Relaxed structures from a DFT study of Nb at the (10-13)[1-210] symmetric tilt grain boundary in hcp Ru

They can include metastable forms and reference structures, such as a clean host or a free molecule. Learned potentials proposed many of the starting structures, and made any amorphous part.

A periodic cell (NbRu131), relaxed in r2SCAN with the first 18 atoms held:
132
Lattice="8.1123 0 0 4.0562 8.2173 0 0 0 26.9493" pbc="T T T"
Ru 2.028 3.546 0
Ru 4.732 3.546 0
Ru 7.436 3.546 0
Ru 4.732 7.315 0
Ru 7.436 7.315 0
Ru 10.14 7.315 0
Ru 2.028 1.068 1.256
Ru 4.732 1.068 1.256
Ru 7.436 1.068 1.256
Ru 3.38 5.482 1.331
Ru 6.084 5.482 1.331
Ru 8.788 5.482 1.331
Ru 3.38 5.482 25.618
Ru 6.084 5.482 25.618
Ru 8.788 5.482 25.618
Ru 2.028 1.068 25.694
Ru 4.732 1.068 25.694
Ru 7.436 1.068 25.694
Ru 3.378 3.079 2.32
Ru 6.082 3.079 2.32
Ru 8.786 3.079 2.32
Ru 4.732 7.537 2.616
Ru 7.436 7.537 2.616
Ru 10.14 7.537 2.615
Ru 4.731 5.097 3.571
Ru 7.435 5.097 3.571
Ru 10.14 5.097 3.572
Ru 2.028 1.34 3.836
Ru 4.733 1.34 3.837
Ru 7.437 1.34 3.837
Ru 6.083 7.101 4.814
Ru 8.789 7.101 4.813
Ru 11.49 7.101 4.813
Ru 3.382 3.336 4.995
Ru 6.085 3.337 4.992
Ru 8.788 3.336 4.995
Ru 0.674 0.891 6.024
Ru 3.38 0.891 6.024
Ru 6.083 0.891 6.028
Ru 4.733 5.327 6.221
Ru 7.437 5.327 6.221
Ru 10.141 5.324 6.227
Ru 2.028 2.89 7.242
Ru 4.733 2.888 7.239
Ru 7.435 2.888 7.239
Ru 6.085 7.328 7.432
Ru 8.79 7.324 7.435
Ru 11.493 7.324 7.435
Ru 3.38 4.879 8.463
Ru 6.084 4.884 8.465
Ru 8.789 4.88 8.463
Ru 0.669 1.12 8.64
Ru 3.391 1.12 8.64
Ru 6.086 1.113 8.657
Ru 4.732 6.882 9.621
Ru 7.437 6.882 9.62
Ru 10.14 6.874 9.631
Ru 2.029 3.121 9.898
Ru 4.735 3.116 9.876
Ru 7.435 3.116 9.876
Ru 2.029 0.672 10.836
Ru 4.725 0.68 10.859
Ru 7.445 0.68 10.858
Ru 3.38 5.143 11.134
Ru 6.086 5.145 11.139
Ru 8.793 5.143 11.134
Ru 6.083 2.744 12.133
Ru 3.395 2.756 12.126
Ru 8.772 2.756 12.126
Ru 4.718 7.121 12.215
Ru 7.455 7.122 12.215
Ru 10.143 7.147 12.217
Nb 2.029 0.925 13.475
Ru 4.779 0.891 13.475
Ru 7.391 0.893 13.475
Ru 4.729 4.679 13.475
Ru 7.433 4.68 13.476
Ru 10.138 4.664 13.475
Ru 4.717 7.122 14.736
Ru 7.454 7.122 14.736
Ru 10.141 7.148 14.733
Ru 6.084 2.742 14.818
Ru 3.396 2.755 14.824
Ru 8.773 2.756 14.824
Ru 3.379 5.142 15.816
Ru 6.086 5.144 15.811
Ru 8.793 5.142 15.815
Ru 2.029 0.672 16.114
Ru 4.725 0.68 16.092
Ru 7.445 0.68 16.092
Ru 2.028 3.122 17.051
Ru 4.734 3.116 17.073
Ru 7.434 3.116 17.073
Ru 4.732 6.881 17.329
Ru 7.436 6.881 17.329
Ru 10.141 6.873 17.319
Ru 0.668 1.12 18.309
Ru 3.39 1.12 18.31
Ru 6.085 1.113 18.293
Ru 3.38 4.879 18.487
Ru 6.084 4.884 18.486
Ru 8.788 4.879 18.487
Ru 6.085 7.328 19.518
Ru 8.79 7.324 19.514
Ru 11.493 7.325 19.515
Ru 2.028 2.889 19.708
Ru 4.734 2.887 19.711
Ru 7.436 2.887 19.711
Ru 4.732 5.327 20.729
Ru 7.436 5.327 20.729
Ru 10.141 5.324 20.723
Ru 0.675 0.89 20.926
Ru 3.38 0.89 20.926
Ru 6.084 0.89 20.923
Ru 3.381 3.337 21.954
Ru 6.085 3.338 21.957
Ru 8.788 3.336 21.954
Ru 6.084 7.101 22.136
Ru 8.79 7.1 22.137
Ru 11.491 7.1 22.137
Ru 2.028 1.341 23.114
Ru 4.732 1.341 23.113
Ru 7.436 1.341 23.113
Ru 4.731 5.097 23.379
Ru 7.436 5.097 23.379
Ru 10.14 5.097 23.378
Ru 4.732 7.537 24.334
Ru 7.436 7.537 24.334
Ru 10.14 7.538 24.335
Ru 3.378 3.08 24.63
Ru 6.083 3.079 24.63
Ru 8.787 3.08 24.63

A slab (NbRu131), relaxed in r2SCAN with the first 18 atoms held:
132
Lattice="8.1123 0 0 4.0562 8.2173 0 0 0 38.53" pbc="T T F"
Ru 3.381 5.483 18.54
Ru 6.085 5.483 18.54
Ru 8.789 5.483 18.54
Ru 2.029 1.065 18.611
Ru 4.733 1.065 18.611
Ru 7.437 1.065 18.611
Ru 2.029 3.547 19.868
Ru 4.733 3.547 19.868
Ru 7.437 3.547 19.868
Ru 4.733 7.319 19.875
Ru 7.437 7.319 19.875
Ru 10.141 7.319 19.875
Ru 2.029 1.07 21.126
Ru 4.733 1.07 21.126
Ru 7.437 1.07 21.126
Ru 3.381 5.483 21.204
Ru 6.085 5.483 21.204
Ru 8.789 5.483 21.204
Ru 2.023 0.899 6.478
Ru 4.742 0.899 6.478
Ru 7.438 0.877 6.496
Nb 7.437 4.827 6.612
Ru 4.707 4.642 6.677
Ru 10.168 4.644 6.677
Ru 4.743 7.148 7.518
Ru 10.134 7.149 7.518
Ru 7.438 7.22 7.534
Ru 3.382 2.703 7.731
Ru 6.097 2.697 7.725
Ru 8.779 2.698 7.726
Ru 3.382 5.122 8.792
Ru 6.093 5.122 8.784
Ru 8.781 5.121 8.784
Ru 7.438 0.637 8.983
Ru 2.01 0.658 8.992
Ru 4.753 0.657 8.992
Ru 2.025 3.125 9.997
Ru 4.737 3.125 9.997
Ru 7.437 3.112 9.977
Ru 4.734 6.903 10.193
Ru 7.438 6.898 10.183
Ru 10.142 6.903 10.193
Ru 0.676 1.116 11.21
Ru 3.381 1.115 11.207
Ru 6.088 1.115 11.209
Ru 3.381 4.871 11.403
Ru 6.092 4.877 11.418
Ru 8.783 4.878 11.418
Ru 6.085 7.318 12.409
Ru 8.79 7.318 12.409
Ru 11.494 7.311 12.409
Ru 2.028 2.888 12.63
Ru 4.732 2.888 12.63
Ru 7.436 2.89 12.631
Ru 7.438 5.333 13.646
Ru 4.731 5.335 13.651
Ru 10.144 5.335 13.651
Ru 0.676 0.889 13.832
Ru 3.381 0.886 13.825
Ru 6.086 0.889 13.832
Ru 3.381 3.333 14.869
Ru 6.085 3.333 14.87
Ru 8.79 3.333 14.87
Ru 6.085 7.099 15.048
Ru 8.788 7.099 15.047
Ru 11.492 7.102 15.048
Ru 2.031 1.337 16.023
Ru 4.732 1.337 16.023
Ru 7.437 1.337 16.024
Ru 4.733 5.095 16.297
Ru 7.437 5.095 16.296
Ru 10.14 5.095 16.297
Ru 4.733 7.536 17.251
Ru 7.437 7.535 17.25
Ru 10.141 7.536 17.251
Ru 8.789 3.081 17.55
Ru 3.38 3.082 17.554
Ru 6.083 3.081 17.55
Ru 3.379 3.079 22.2
Ru 6.084 3.078 22.199
Ru 8.787 3.078 22.199
Ru 4.733 7.538 22.492
Ru 7.437 7.538 22.492
Ru 10.141 7.538 22.493
Ru 4.733 5.104 23.445
Ru 7.437 5.104 23.445
Ru 10.141 5.104 23.445
Ru 2.029 1.346 23.71
Ru 4.733 1.346 23.71
Ru 7.437 1.346 23.711
Ru 6.085 7.109 24.688
Ru 8.789 7.11 24.688
Ru 11.494 7.109 24.688
Ru 3.381 3.345 24.869
Ru 6.086 3.345 24.869
Ru 8.79 3.345 24.869
Ru 0.676 0.889 25.909
Ru 3.381 0.889 25.909
Ru 6.085 0.889 25.909
Ru 4.734 5.324 26.107
Ru 7.438 5.324 26.107
Ru 10.142 5.324 26.107
Ru 2.029 2.882 27.115
Ru 4.733 2.882 27.115
Ru 7.437 2.882 27.115
Ru 6.086 7.332 27.326
Ru 8.79 7.332 27.326
Ru 11.494 7.331 27.326
Ru 3.382 4.897 28.337
Ru 6.086 4.897 28.336
Ru 8.79 4.897 28.336
Ru 0.677 1.12 28.539
Ru 3.381 1.12 28.539
Ru 6.085 1.12 28.539
Ru 4.734 6.872 29.542
Ru 7.438 6.872 29.542
Ru 10.142 6.872 29.542
Ru 2.03 3.127 29.728
Ru 4.734 3.127 29.728
Ru 7.438 3.127 29.728
Ru 2.031 0.726 30.812
Ru 4.735 0.726 30.812
Ru 7.439 0.726 30.812
Ru 3.381 5.176 30.997
Ru 6.086 5.176 30.997
Ru 8.79 5.176 30.997
Ru 3.381 2.685 31.823
Ru 6.085 2.685 31.823
Ru 8.79 2.685 31.823
Ru 4.735 7.115 32.035
Ru 7.439 7.115 32.035
Ru 10.143 7.115 32.035

A slab (NbRu131), relaxed in r2SCAN with the first 18 atoms held:
132
Lattice="8.1123 0 0 4.0562 8.2173 0 0 0 38.53" pbc="T T F"
Ru 3.381 5.483 18.54
Ru 6.085 5.483 18.54
Ru 8.789 5.483 18.54
Ru 2.029 1.065 18.611
Ru 4.733 1.065 18.611
Ru 7.437 1.065 18.611
Ru 2.029 3.547 19.868
Ru 4.733 3.547 19.868
Ru 7.437 3.547 19.868
Ru 4.733 7.319 19.875
Ru 7.437 7.319 19.875
Ru 10.141 7.319 19.875
Ru 2.029 1.07 21.126
Ru 4.733 1.07 21.126
Ru 7.437 1.07 21.126
Ru 3.381 5.483 21.204
Ru 6.085 5.483 21.204
Ru 8.789 5.483 21.204
Ru 2.028 0.895 6.491
Ru 4.732 0.895 6.491
Ru 7.436 0.895 6.491
Ru 4.73 4.678 6.7
Ru 7.434 4.678 6.7
Ru 10.138 4.678 6.7
Ru 4.731 7.171 7.525
Ru 7.435 7.171 7.525
Ru 10.139 7.171 7.525
Ru 3.38 2.721 7.713
Ru 6.084 2.721 7.713
Ru 8.788 2.721 7.713
Ru 3.379 5.123 8.792
Ru 6.083 5.123 8.792
Ru 8.787 5.123 8.792
Ru 2.027 0.652 8.983
Ru 4.731 0.652 8.983
Ru 7.435 0.652 8.983
Ru 2.026 3.119 9.992
Ru 4.73 3.119 9.992
Ru 7.434 3.119 9.992
Ru 4.731 6.898 10.188
Ru 7.435 6.898 10.188
Ru 10.139 6.898 10.188
Ru 0.675 1.118 11.205
Ru 3.379 1.118 11.205
Ru 6.083 1.118 11.205
Ru 3.378 4.874 11.405
Ru 6.082 4.874 11.405
Ru 8.787 4.874 11.405
Ru 6.083 7.314 12.405
Ru 8.787 7.314 12.405
Ru 11.492 7.314 12.405
Ru 2.026 2.89 12.63
Ru 4.73 2.89 12.63
Ru 7.434 2.89 12.63
Ru 4.731 5.337 13.648
Ru 7.436 5.337 13.648
Ru 10.14 5.337 13.648
Ru 0.675 0.89 13.833
Ru 3.379 0.89 13.833
Ru 6.083 0.89 13.833
Ru 3.38 3.334 14.868
Ru 6.084 3.334 14.867
Ru 8.788 3.334 14.867
Ru 6.083 7.103 15.046
Ru 8.787 7.103 15.045
Ru 11.491 7.103 15.045
Ru 2.028 1.336 16.024
Ru 4.732 1.336 16.024
Ru 7.436 1.337 16.024
Ru 4.732 5.094 16.296
Ru 7.436 5.094 16.296
Ru 10.14 5.094 16.296
Ru 4.732 7.535 17.25
Ru 7.436 7.535 17.25
Ru 10.141 7.535 17.25
Ru 3.379 3.081 17.549
Ru 6.083 3.081 17.549
Ru 8.787 3.081 17.549
Ru 3.379 3.079 22.199
Ru 6.083 3.079 22.197
Ru 8.787 3.079 22.197
Ru 4.733 7.538 22.493
Ru 7.437 7.538 22.493
Ru 10.141 7.538 22.493
Ru 4.731 5.103 23.446
Ru 7.437 5.103 23.447
Ru 10.142 5.103 23.445
Ru 2.027 1.347 23.711
Ru 4.734 1.346 23.711
Ru 7.437 1.348 23.71
Ru 6.085 7.11 24.686
Ru 8.789 7.109 24.686
Ru 11.493 7.109 24.691
Ru 3.381 3.341 24.878
Ru 6.086 3.343 24.874
Ru 8.789 3.343 24.874
Ru 0.676 0.885 25.908
Ru 3.38 0.892 25.91
Ru 6.085 0.886 25.908
Ru 4.733 5.326 26.108
Ru 7.437 5.329 26.108
Ru 10.142 5.326 26.109
Ru 2.029 2.885 27.116
Ru 4.733 2.885 27.116
Ru 7.437 2.887 27.119
Ru 6.08 7.343 27.32
Ru 8.796 7.344 27.32
Ru 11.494 7.329 27.334
Ru 3.382 4.89 28.34
Ru 6.088 4.905 28.34
Ru 8.787 4.905 28.339
Ru 0.676 1.119 28.526
Ru 3.381 1.122 28.542
Ru 6.085 1.119 28.526
Ru 4.745 6.87 29.559
Ru 7.437 6.88 29.585
Ru 10.13 6.869 29.559
Ru 2.031 3.13 29.726
Ru 4.73 3.13 29.726
Ru 7.437 3.139 29.733
Ru 2.03 0.726 30.808
Ru 4.735 0.727 30.808
Ru 7.439 0.74 30.809
Ru 6.073 5.143 30.986
Ru 8.803 5.143 30.985
Ru 3.382 5.162 31.011
Ru 3.381 2.686 31.822
Ru 6.086 2.676 31.838
Ru 8.789 2.676 31.838
Ru 4.68 7.116 32.047
Ru 10.195 7.116 32.047
Nb 7.437 7.119 32.126

A slab (NbRu131), relaxed in r2SCAN with the first 18 atoms held:
132
Lattice="8.1123 0 0 4.0562 8.2173 0 0 0 38.53" pbc="T T F"
Ru 3.381 5.483 18.54
Ru 6.085 5.483 18.54
Ru 8.789 5.483 18.54
Ru 2.029 1.065 18.611
Ru 4.733 1.065 18.611
Ru 7.437 1.065 18.611
Ru 2.029 3.547 19.868
Ru 4.733 3.547 19.868
Ru 7.437 3.547 19.868
Ru 4.733 7.319 19.875
Ru 7.437 7.319 19.875
Ru 10.141 7.319 19.875
Ru 2.029 1.07 21.126
Ru 4.733 1.07 21.126
Ru 7.437 1.07 21.126
Ru 3.381 5.483 21.204
Ru 6.085 5.483 21.204
Ru 8.789 5.483 21.204
Ru 2.033 0.893 6.494
Ru 4.737 0.893 6.494
Ru 7.441 0.893 6.494
Ru 4.734 4.676 6.703
Ru 7.439 4.677 6.703
Ru 10.143 4.677 6.703
Ru 4.735 7.17 7.528
Ru 7.439 7.17 7.528
Ru 10.143 7.17 7.528
Ru 3.384 2.719 7.716
Ru 6.088 2.719 7.716
Ru 8.792 2.72 7.716
Ru 3.383 5.122 8.795
Ru 6.087 5.122 8.795
Ru 8.791 5.122 8.795
Ru 2.031 0.65 8.986
Ru 4.735 0.65 8.986
Ru 7.439 0.65 8.986
Ru 2.03 3.118 9.994
Ru 4.734 3.118 9.994
Ru 7.438 3.118 9.994
Ru 4.735 6.896 10.191
Ru 7.439 6.896 10.191
Ru 10.143 6.896 10.191
Ru 0.679 1.117 11.207
Ru 3.383 1.117 11.207
Ru 6.087 1.117 11.207
Ru 3.382 4.873 11.407
Ru 6.086 4.873 11.407
Ru 8.79 4.873 11.407
Ru 6.087 7.313 12.406
Ru 8.791 7.313 12.407
Ru 11.495 7.313 12.406
Ru 2.029 2.889 12.632
Ru 4.733 2.889 12.632
Ru 7.437 2.889 12.632
Ru 4.734 5.336 13.649
Ru 7.438 5.335 13.649
Ru 10.142 5.335 13.649
Ru 0.678 0.889 13.835
Ru 3.382 0.889 13.834
Ru 6.086 0.889 13.835
Ru 3.382 3.333 14.869
Ru 6.086 3.333 14.869
Ru 8.79 3.334 14.869
Ru 6.085 7.102 15.046
Ru 8.789 7.102 15.046
Ru 11.493 7.102 15.046
Ru 2.029 1.336 16.025
Ru 4.734 1.336 16.026
Ru 7.438 1.336 16.025
Ru 4.733 5.094 16.297
Ru 7.437 5.094 16.297
Ru 10.141 5.094 16.297
Ru 4.733 7.535 17.251
Ru 7.437 7.535 17.251
Ru 10.141 7.535 17.251
Ru 3.38 3.08 17.549
Ru 6.084 3.08 17.549
Ru 8.788 3.081 17.55
Ru 3.38 3.081 22.196
Ru 6.083 3.081 22.195
Ru 8.788 3.078 22.199
Ru 4.733 7.538 22.494
Ru 7.438 7.538 22.493
Ru 10.141 7.538 22.493
Ru 4.733 5.101 23.446
Ru 7.436 5.102 23.443
Ru 10.142 5.101 23.443
Ru 2.029 1.346 23.708
Ru 4.733 1.338 23.719
Ru 7.437 1.346 23.708
Ru 6.086 7.106 24.694
Ru 8.789 7.107 24.694
Ru 11.493 7.106 24.694
Ru 3.382 3.344 24.87
Ru 6.085 3.343 24.87
Ru 8.79 3.345 24.87
Ru 0.676 0.888 25.902
Ru 3.381 0.889 25.906
Ru 6.084 0.888 25.906
Ru 4.733 5.321 26.115
Ru 7.433 5.329 26.097
Ru 10.146 5.329 26.097
Ru 2.03 2.887 27.119
Ru 4.734 2.878 27.121
Ru 7.437 2.887 27.119
Ru 6.088 7.328 27.314
Ru 8.79 7.327 27.347
Ru 11.493 7.328 27.315
Ru 3.373 4.896 28.349
Ru 6.095 4.896 28.349
Ru 8.79 4.898 28.341
Ru 0.677 1.118 28.531
Ru 3.387 1.127 28.527
Ru 6.079 1.127 28.527
Ru 4.734 6.876 29.528
Ru 7.432 6.878 29.545
Ru 10.148 6.877 29.546
Ru 2.032 3.121 29.742
Ru 4.734 3.118 29.736
Ru 7.435 3.121 29.742
Ru 2.041 0.718 30.776
Ru 4.734 0.703 30.821
Ru 7.43 0.717 30.776
Ru 3.403 5.159 30.992
Ru 6.066 5.159 30.992
Nb 8.791 5.128 31.154
Ru 3.366 2.668 31.833
Ru 6.101 2.666 31.834
Ru 8.789 2.606 31.871
Ru 4.735 7.112 32.016
Ru 7.429 7.153 32.082
Ru 10.153 7.154 32.081

A slab (NbRu132), relaxed in r2SCAN with the first 18 atoms held:
133
Lattice="8.1123 0 0 4.0562 8.2173 0 0 0 38.53" pbc="T T F"
Ru 3.381 5.483 18.54
Ru 6.085 5.483 18.54
Ru 8.789 5.483 18.54
Ru 2.029 1.065 18.611
Ru 4.733 1.065 18.611
Ru 7.437 1.065 18.611
Ru 2.029 3.547 19.868
Ru 4.733 3.547 19.868
Ru 7.437 3.547 19.868
Ru 4.733 7.319 19.875
Ru 7.437 7.319 19.875
Ru 10.141 7.319 19.875
Ru 2.029 1.07 21.126
Ru 4.733 1.07 21.126
Ru 7.437 1.07 21.126
Ru 3.381 5.483 21.204
Ru 6.085 5.483 21.204
Ru 8.789 5.483 21.204
Nb 8.791 6.684 5.53
Ru 4.735 0.911 6.426
Ru 2.018 0.887 6.481
Ru 7.452 0.887 6.482
Ru 4.735 4.649 6.703
Ru 7.45 4.668 6.659
Ru 10.129 4.668 6.66
Ru 7.393 7.127 7.508
Ru 10.188 7.126 7.509
Ru 4.734 7.166 7.538
Ru 3.388 2.703 7.74
Ru 6.082 2.703 7.742
Ru 8.791 2.699 7.69
Ru 3.38 5.121 8.792
Ru 6.089 5.122 8.792
Ru 8.791 5.117 8.769
Ru 2.019 0.672 8.991
Ru 4.734 0.667 8.97
Ru 7.45 0.671 8.991
Ru 2.031 3.125 9.998
Ru 4.734 3.113 9.996
Ru 7.437 3.125 9.999
Ru 4.734 6.912 10.202
Ru 7.443 6.901 10.204
Ru 10.137 6.901 10.204
Ru 0.679 1.118 11.212
Ru 3.382 1.116 11.201
Ru 6.087 1.116 11.201
Ru 3.381 4.874 11.404
Ru 6.086 4.873 11.404
Ru 8.79 4.882 11.401
Ru 6.085 7.314 12.406
Ru 8.79 7.323 12.422
Ru 11.495 7.313 12.406
Ru 2.029 2.889 12.629
Ru 4.733 2.891 12.632
Ru 7.437 2.889 12.629
Ru 4.734 5.335 13.648
Ru 7.438 5.336 13.65
Ru 10.142 5.336 13.65
Ru 0.677 0.888 13.836
Ru 3.381 0.887 13.83
Ru 6.086 0.887 13.83
Ru 3.383 3.334 14.867
Ru 6.085 3.334 14.866
Ru 8.79 3.334 14.871
Ru 6.084 7.102 15.047
Ru 8.789 7.101 15.05
Ru 11.493 7.102 15.047
Ru 2.03 1.338 16.025
Ru 4.733 1.339 16.026
Ru 7.437 1.337 16.025
Ru 4.733 5.099 16.303
Ru 7.436 5.095 16.297
Ru 10.141 5.095 16.297
Ru 4.733 7.538 17.251
Ru 7.438 7.536 17.252
Ru 10.142 7.536 17.252
Ru 8.788 3.08 17.548
Ru 3.38 3.082 17.551
Ru 6.084 3.082 17.551
Ru 3.379 3.079 22.198
Ru 6.084 3.079 22.198
Ru 8.788 3.078 22.199
Ru 4.733 7.538 22.492
Ru 7.437 7.538 22.492
Ru 10.141 7.538 22.492
Ru 4.733 5.103 23.445
Ru 7.437 5.104 23.445
Ru 10.141 5.104 23.445
Ru 2.029 1.346 23.71
Ru 4.733 1.346 23.71
Ru 7.437 1.346 23.71
Ru 6.085 7.109 24.687
Ru 8.79 7.109 24.687
Ru 11.494 7.109 24.687
Ru 3.381 3.345 24.869
Ru 6.086 3.345 24.868
Ru 8.79 3.345 24.868
Ru 0.676 0.888 25.908
Ru 3.381 0.888 25.908
Ru 6.085 0.888 25.907
Ru 4.734 5.324 26.106
Ru 7.438 5.324 26.106
Ru 10.142 5.324 26.106
Ru 2.029 2.881 27.114
Ru 4.733 2.881 27.114
Ru 7.437 2.881 27.114
Ru 6.086 7.331 27.325
Ru 8.79 7.331 27.325
Ru 11.494 7.331 27.325
Ru 3.382 4.897 28.335
Ru 6.086 4.897 28.335
Ru 8.79 4.897 28.335
Ru 0.677 1.12 28.538
Ru 3.381 1.12 28.538
Ru 6.085 1.12 28.538
Ru 4.734 6.871 29.541
Ru 7.438 6.871 29.541
Ru 10.142 6.871 29.541
Ru 2.03 3.127 29.727
Ru 4.734 3.127 29.727
Ru 7.438 3.127 29.727
Ru 2.031 0.725 30.81
Ru 4.735 0.725 30.81
Ru 7.439 0.725 30.81
Ru 3.382 5.175 30.995
Ru 6.086 5.175 30.995
Ru 8.79 5.175 30.995
Ru 3.381 2.684 31.822
Ru 6.086 2.684 31.822
Ru 8.79 2.684 31.822
Ru 4.735 7.115 32.033
Ru 7.439 7.115 32.033
Ru 10.143 7.115 32.033
